First-principles data

formula, symmetry, case, theory, remark, result
Ru, No. 194, "randomly distributed Ta_Ru substitutional defects, defect-to-lattice-site ratio 6.2:100", DFT-PBEsol, -, typical nearest-neighbour Ta–Ta separation 3.57 Å; typical distance d(Ta–Ru) to the closest Ru atom 2.64 Å; typical nearest-neighbour Ru–Ru separation 2.61 Å
H interstitial defect in the vicinity of the orthorhombic HfO2(100)/a-SiO2 interface, -, "4.0 Å into the orthorhombic HfO2 from interface 2, bonded to 1 O at charge +1, bonded to 3 Hf at charge -2, Fermi level at the VBM of orthorhombic HfO2, against H2 molecules", HISS, one site in one model; not checked against measurements, defect formation energy in charge state +1 -3.35 eV; defect formation energy in charge state -1 5.52 eV
BHCl* → BH* + Cl* on Rh(100), -, -, harmonic transition-state theory on RPBE//rev-vdW-DF2, -, "200 °C forward rate constant, log10(k/s⁻¹) 12.4; 300 °C forward rate constant, log10(k/s⁻¹) 12.5; 400 °C forward rate constant, log10(k/s⁻¹) 12.5; common logarithm of the rate constant of the back reaction in s⁻¹ per site, at 300 °C and unit coverages 1.8"
K/Nb co-doped perovskite BaTiO3 (2 K_Ba + 2 Nb_Ti per 8 f.u.), -, "unstressed Cm phase, single quasi-random configuration, pseudocubic frame with a ≤ b ≤ c", DFT (LDA), not checked against measurements, lattice constant a 3.947 Å; b lattice parameter 3.947 Å; lattice constant c 3.981 Å; volume per formula unit 62.01 Å3; average inter-octahedral bond angle at the shared anions 174.0 deg; max. cell-angle deviation from 90° 0.1 deg
Si, -, "nearest-neighbor Zn_Si–Cr_i pair, lowest-energy configuration for each charge state", DFT (r2SCAN), -, "V_rel (q = +1, EF = VBM) 7.3 Å3; V_rel (q = +1, EF = CBM) 4.5 Å3; gradient of formation energy against tensile biaxial strain, (001) plane, charge +1, p-type limit (EF at VBM) -56 meV/%; rate of change of the formation energy with uniaxial-stress tensile strain along [110], q = +1, Fermi energy at the valence band edge, lowest value over orientations -53 meV/%; maximum strain derivative of the defect formation energy over orientations, uniaxial tension along [110], charge state +1, Fermi level at the VBM 1 meV/%"
monoclinic HfO2, -, "nearest-neighbor La_Hf–La_Hf pair, charge -1, spin 1/2, about C1 symmetry, nucleus: Hf with 7 O at 2.06 to 2.20 Å, 2.16 Å from the atom with the most spin", r²SCAN on HSE06 geometries, this charge is never the stable one, atomic spin population (Voronoi partitioning) -0.015 electrons
a-In–Ga–Zn–O with cation ratio In:Ga:Zn = 4:1:1, -, "O atom (bonded to 3 In; 2.88 Å from the defect) at an O vacancy with one H 2.5 Å away (charge -1; as H on metal; the missing O was bonded to 4 In; the metals nearest to the vacant site are In at 1.9 Å, In at 2.0 Å, In at 2.0 Å, In at 2.4 Å and In at 3.7 Å)", LAK on r²SCAN geometries, "such values missed their lab check; a learned potential made the glass; the structure isn't a minimum in HSE06; it may ionize in a larger cell; metals trap two of the electrons, and in HSE06 such forms are almost never as stable as charge +1; includes a lasting rearrangement of the glass", oxygen-17 quadrupolar coupling C_Q 5.12 MHz
Sb-for-Ir substitution in amorphous Ir45Ta55, -, averaged over the different sites, RPBE on r²SCAN geometries, not checked against measurements; a learned potential made the glass; only 2 sites gave a value, E_sub (vs. bulk Sb and bulk Ir) 1.71 eV
polar orthorhombic Hf0.5Zr0.5O2(111) thin film (space group Pca2_1) with platinum (111) top and bottom electrodes shorted together, -, "6 cation planes thick, ordered alloy, fcc Pt strained to fit the film, abrupt single-domain model, polarization counted from cubic fluorite, with 1/2 O added and 1/2 H added for each outermost cation at its top interface, polarized away from the top interface, planes counted from the interface that the polarization points away from", r²SCAN+rVV10, not checked against measurements; an electrode reconstructed, mean QTAIM charge of the cations in cation plane 1 2.66 e; mean QTAIM charge of the cations in cation plane 2 2.68 e; mean QTAIM charge of the cations in cation plane 3 2.67 e; mean QTAIM charge of the cations in cation plane 4 2.67 e; mean QTAIM charge of the cations in cation plane 5 2.67 e; mean QTAIM charge of the cations in cation plane 6 2.58 e
AlN, -, "Fe_Al, q = +2, S = 3/2, without phonon–carrier scattering, n_def = 1×10²⁰ cm⁻³", r²SCAN + T-matrix and Boltzmann transport, "this method missed its lab check on dopants that give free carriers; leaves out scattering by the defect's spin or reorientation; rough, as its electronic state depends on the k-points; the force constants are rough", mean inverse phonon lifetime at 2 THz from the defect mass difference alone 0.14 ns⁻¹; mean inverse phonon lifetime at 3 THz from the defect mass difference alone 0.87 ns⁻¹; mean inverse phonon lifetime at 4 THz from the defect mass difference alone 3.7 ns⁻¹; mean inverse phonon lifetime at 6 THz from the defect mass difference alone 53 ns⁻¹; mean inverse phonon lifetime at 8 THz from the defect mass difference alone 53 ns⁻¹; mean inverse phonon lifetime at 12 THz from the defect mass difference alone 41 ns⁻¹
ZnO:Br (P6₃mc) with [Br] = 5.9×10²⁰ cm⁻³ (1.39% of O sites), -, "periodically repeated neutral dopants, lattice constants fixed at the undoped r2SCAN values, no SOC", DFT (r2SCAN), the same calculation in HSE06 missed its lab check, "optical effective mass along the c axis (undoped host, rigid bands, same electron concentration) 0.385 m_0; m_opt,⊥c (undoped host, RBA, matched electron concentration) 0.401 m_0"
reaction Ir(cod)(Cp)* → Ir(Cp)* + cod* on Ir(111) precovered with 5.6 CO per nm², -, "1.61 nm² cell, cod: 1,5-cyclooctadiene", RPBE//rev-vdW-DF2, "the barrier may be too high, as the path starts above the reactants' lowest state; DFT didn't follow the whole path", ETS relative to the gas-phase reactant 3.96 eV
β-Ga2O3, C2/m, "C on O's site next to Ge on Ga's site, charge 0, spin 1/2, on the Ga site with 4 O at a mean 1.84 Å and the O site with 3 Ga at a mean 1.87 Å, about C1 symmetry, nucleus: O with 3 Ga at 1.85 to 1.94 Å, 2.75 Å from the atom with the most spin", hybrid DFT (HSE06), -, a_iso(¹⁷O) -28.7 MHz; uniaxial hyperfine constant b of the oxygen-17 nucleus (A∥ = a + 2b) -7.54 MHz; ¹⁷O quadrupole coupling constant 6.41 MHz; nuclear quadrupole coupling asymmetry η 0.09; atomic spin population (Voronoi partitioning) 0.050 electrons; atomic s spin population ρs (PAW sphere) 0.003 electrons
baddeleyite (ZrO2), -, "nearest-neighbor Hf_Zr–Ti_Zr pair, charge -2, spin 1, about C1 symmetry, nucleus: O with 2 Zr at 2.11 to 2.23 Å, 1 Hf at 2.15 Å and 1 Ti at 2.25 Å, 2.25 Å from the atom with the most spin", DD-PBE0 on HSE06 geometries, -, a_iso(¹⁷O) 1.30 MHz; uniaxial hyperfine constant b of the oxygen-17 nucleus (A∥ = a + 2b) -1.38 MHz; ¹⁷O quadrupole coupling constant 0.35 MHz; atomic spin population (Voronoi partitioning) 0.039 electrons
a-InGaO (In:Ga = 3:1), -, "In atom (bonded to 5 O; 3.28 Å from the defect) at an O vacancy holding one H (charge +1; as H on metal; the missing O was bonded to 4 In; nearest metals In at 2.0 Å, In at 2.2 Å, In at 2.4 Å, In at 2.6 Å and In at 3.3 Å)", HSE06 on r²SCAN geometries, "such values missed their lab check, which had only other elements; a learned potential made the glass", ¹¹⁵In quadrupolar coupling constant C_Q -308 MHz
GaN, -, "nearest-neighbor S_N–Va_N pair, defect charge 0, Cs point symmetry", DFT (r2SCAN), the structure may be metastable in r2SCAN, mean separation of the defect's sulfur atom from 3 neighbouring gallium atoms 2.276 Å; net integrated spin magnetization 0 Bohr magnetons
gas-phase proton-transfer reaction SnCl4 + HBr → SnBrCl3 + HCl, -, -, ωB97X-D3(BJ), -, "d(Sn–Br) of the new bond in the first product 2.41 Å; Sn-Br Mayer BO (bond formed, product 1) 1.06; Hirshfeld charge q(Sn) in the first product 0.53 e; r_H–Cl (new bond in product 2) 1.28 Å; Mayer bond order of the second product's new hydrogen–chlorine bond 0.99"
Ta4N5, No. 87, "Mo in solid solution, chemical-potential range limited by precipitation of the pure elements or by vacancies forming spontaneously, without other compounds as competing phases", optB86b-vdW on r²SCAN geometries, not checked against measurements, "equilibrium activation energy for diffusion by the interstitial mechanism, relative to its most stable site (Ta-rich limit) 5.10 eV; equilibrium activation energy for diffusion by the interstitial mechanism, relative to its most stable site (N-rich limit) 7.65 eV"
amorphous In-Zn oxide (In:Zn = 1:5), -, "O atom (bonded to 2 In and 1 Zn at 1.86 to 2.17 Å), defect-free, quenched sample 6", r²SCAN with semicore states, such values missed their lab check; a learned potential made the glass, oxygen-17 quadrupolar coupling C_Q 4.85 MHz
"rearranged form of amorphous SiO2 with free OH, then modified (added HF: 5.5 per nm²)", -, "recoil ejection of HF from the surface, kick along the outward normal to the group HF as a whole, which has no covalent bonds to the surface and whose F lies 2.78 Å below the highest atom, 1.45 nm² cell at 0 K, one trajectory after a recoil of 1.144 eV", r²SCAN molecular dynamics, "may be off, as the trajectory didn't conserve energy well; a learned potential made the glass", maximum retarding force on the recoiling HF fragment 0.34 eV/Å; vertical displacement of HF at maximum force 0.440 Å; emission angle θ with respect to the surface normal as the HF comes clear 46 deg; translational kinetic energy of HF parallel to the surface at the moment of escape 0.17 eV; KE_rot + KE_vib of HF as it clears the surface 0.00 eV; kinetic energy in the slab upon escape of the HF species 0.20 eV
BN, F-43m, "Cu on B's site, charge -1, spin 1/2, about Cs symmetry, nucleus: B with 4 N at 1.51 to 1.59 Å, 2.58 Å from the atom with the most spin, mean of 2 alike, the lower in isotropic coupling's size of 2 such", r²SCAN on HSE06 geometries, -, e²qQ/h for ¹¹B -0.59 MHz; atomic spin population (Voronoi partitioning) 0.001 electrons
rhombohedral LaAlO3, -, Si_La, DFT (r2SCAN), -, "nearest-neighbor Si-O distance (charge state +1) 1.72 Å; distance of the Si atom from the lattice site, charge +1 1.25 Å; nearest-neighbor Si-O distance (charge state -1) 1.85 Å; distance of the Si atom from the lattice site, charge -1 0.77 Å"
β-Si3N4, -, "Rh_i, charge -2, spin 1/2, about C3h symmetry, nucleus: Si with 4 N at 1.73 to 1.75 Å, 3.08 Å from the atom with the most spin, mean of 6 alike", PBEsol on HSE06 geometries, this charge is never the stable one, atomic spin population (Voronoi partitioning) 0.004 electrons
amorphous Na2Si2O5 with one added Ir atom, -, "net charge +2, mean of the cells", DD-PBE0 on r²SCAN geometries, not checked against measurements; a learned potential made the glass; an electronic state is unsure; a lower path may be missing, "effective migration barrier over 10 Å, measured from the lowest site 3.39 eV"